WC gives YFeB (P4/nmm) a net moment of 0.22 μB per atom.